Calculated properties

Formula	Space group	Functional	Formation energy [eV per atom]
InGaSSe2	Cc	PET-OMat-S (machine-learned potential)	-0.6